formula & symmetry & system & functional & remark & result \\
\hline
Y2Sc4AlIn3N10 & C2, #5 & - & SevenNet-0 (machine-learned potential) & - & volume 12.3 Å³/atom \\
MgCdZn2O4 & R3m & Bi substituting for Cd, 1 in 4 & hybrid DFT (HSE06) & doubtful: the moment doesn't fit the electron count, so bands are partly filled on this k-mesh & calculated widest gap near the Fermi level 2.254 eV; calculated gap between filled and empty levels 0.000 eV; net spin moment of the cell 0.750 μB; largest spin moment on one atom 0.085 μB \\
TaNO (100) & I41md, #109 & d_slab = 7.8 Å & hybrid DFT (HSE06) & - & ionization energy 7.10 eV \\
Cu3Ge (311) & Pm-3m, #221 & d_slab = 4.4 Å & DFT (PBEsol) & - & density of states within about 0.2 eV of the Fermi level 0.255 states/eV per atom \\
La3CoAl3Sn2 & P-62m, #189 & - & DFT (PBEsol) & - & lowest optical phonon at the zone centre (negative if imaginary) 83.97 cm⁻¹ \\
ordered PbSe0.375Te0.625 & Pmm2, #25 & neutral missing Pb atom (v_Pb) (site 2 of 6), 32-atom simulation cell, with respect to the elemental phases & MS0 & doubtful: it includes the strain energy of another functional's geometry & defect formation energy 1.97 eV \\
Ba4SbBiO & I4mm, #107 & - & DFT (PBEsol) & - & energy of formation -1.54 eV/atom \\
Hf4C2SiGe & P-6m2, #187 & neutral missing Si atom (v_Si), calculated in a cell of 32 atoms & HLE17 & - & density of states within about 0.4 eV of the Fermi level 0.418 states/eV per atom \\
YSc2Ir3 (110) & P4/mmm, #123 & d_slab = 9.1 Å & MGGAC & - & density of states within about 0.2 eV of the Fermi level 0.521 states/eV per atom \\
Mg2Pt3Ga2 & R-3m, #166 & Ga-site Al (Al_Ga), substituted fraction x = 1/14 & hybrid DFT (HSE06) & - & substitution energy -0.67 eV \\
Cu3AsSe4 & I-42m & P substituting for Cu (site 2 of 2), 1 in 12 & hybrid DFT (HSE06) & - & substitution energy 2.78 eV \\
Pd3InSn & C2/m, #12 & - & SevenNet-0 (machine-learned potential) & without LO-TO splitting & top optical phonon 179 cm-1 \\
Ga3Al3AsSb5 & Pm, #6 & Ga-site In (In_Ga) (site 1 of 3), substituted fraction x = 1/6 & hybrid DFT (HSE06) & - & calculated widest gap near the Fermi level 0.965 eV; calculated gap between filled and empty levels 0.965 eV \\
AuIn & Cmcm & (001) surface, 10.7 Å film & DFT (r2SCAN) & - & surface energy 0.83 J/m2 \\
CsPb2F5 & I4/mmm, #139 & - & DFT (PBEsol) & - & mean electron mass 0.42 m_e \\
Mg2Ga & P-62m, #189 & Mg-site Al (Al_Mg) (next to 6 Ga and 6 Mg), substituted fraction x = 1/24 & WC & - & density of states within about 0.4 eV of the Fermi level 0.409 states/eV per atom \\